Simulation summary

optB88-vdW//rev-vdW-DF2 run on CH3CH2I adsorbate on Ir(111) precovered with ethylcyclopentadienyl at an areal density of 1.9 nm⁻², cell cross-section 1.61 nm^2 (remark: the same calculation in rev-vdW-DF2 missed its lab check on clean surfaces; the clean surface's cell may differ in width) finished: change in adsorption energy relative to the clean surface (positive = weaker binding) = 0.11 eV
r2SCAN+rVV10//rev-vdW-DF2 run on H2 adsorbate on Mo(110) precovered with ethylcyclopentadienyl at an areal density of 2.3 nm⁻², cell cross-section 1.75 nm^2 (remark: the same calculation in rev-vdW-DF2 missed its lab check on clean surfaces; an adsorbed state may be short-lived; it may split as it lands; the clean surface's cell may differ in width) finished: change in adsorption energy relative to the clean surface (positive = weaker binding) = 0.20 eV
optB88-vdW//rev-vdW-DF2 run on NH2 adsorbed on Ru(10-15) precovered with 1.8 PhEt per nm², 1.69 nm² cell, PhEt: ethylbenzene (remark: the same calculation in rev-vdW-DF2 missed its lab check on clean surfaces; the clean surface's cell may differ in width) finished: change in adsorption energy relative to the clean surface (positive = weaker binding) = 0.19 eV
optB88-vdW//rev-vdW-DF2 run on CH3CHOH on MeCp-covered Rh(111) (MeCp coverage 1.9 nm⁻²), cell cross-section 1.57 nm^2 (remark: the same calculation in rev-vdW-DF2 missed its lab check on clean surfaces; the clean surface's cell may differ in width) finished: change in adsorption energy relative to the clean surface (positive = weaker binding) = 0.09 eV
rev-vdW-DF2 run on MoI4 on Si-terminated tetragonal MoSi2(112) with 5.6 preadsorbed I atoms per nm², cell cross-section 1.24 nm^2 (remark: this method missed its lab check on clean surfaces; the surface itself rearranges; an adsorbed state may be short-lived; it may split as it lands; the search may have missed a lower arrangement of the layer; it binds differently on the clean surface) finished: change in adsorption energy relative to the clean surface (positive = weaker binding) = 2.91 eV